{"compound": "α-cristobalite SiO₂(101) slab terminated by 4.9 single Si–OH groups per nm² of surface", "system": "etch step (*O)Si(OH)3 + H2O(g) → *OH + Si(OH)4(g) (H2O breaking the last Si-O back bond; once the site has reacted with 2 H2O), 1.63 nm² cell", "method": "RPBE//r2SCAN+rVV10", "remark": "r2SCAN+rVV10 missed its lab check on barriers; a higher saddle may lie on the way", "energy barrier from the adsorbed reactants to the transition state [eV]": 1.66, "energy of the transition state with respect to the infinitely separated reactants [eV]": 1.25, "reverse barrier from the adsorbed products [eV]": 1.49}
{"compound": "Si(111) surface with each topmost Si atom bonded to one H atom", "system": "etch step (*Si)SiI3 → *SiI + SiI2(g) (SiI2 leaving), 1.15 nm² cell", "method": "r2SCAN+rVV10", "remark": "this method missed its lab check on barriers", "energy barrier [eV]": 1.50, "effective barrier (largest energy rise from an earlier to a later state along the pathway, including desorption) [eV]": 1.57}